Calculated properties

SnGeTe2 (Cmcm) by vdW-DF => formation energy referenced to the I4/mmm phases of GeTe and SnTe 13.84 meV atom⁻¹